| compound | symmetry | functional | formation energy per atom [eV/atom] |
|---|---|---|---|
| CdZn3S3Te | R3m | DFT (PBEsol) | -0.62 |